Simulation summary

PBEsol run on HfNb5C4 (space group P-1), neutral C vacancy (next to 1 Hf and 5 Nb), 30-atom cell, from the pure elements (remark: doubtful: it relaxed to a cell whose proportions differ from the given one's by over 8%) finished: E_form = 2.73 eV